Computed values

Compound & Symmetry & System & Method & θ_D from elastic constants [K] \\
\hline
Ca₂CdO₃ & Immm & with the lattice vectors of Ca₂MgO₃ & HSE06 hybrid DFT & 571.4 \\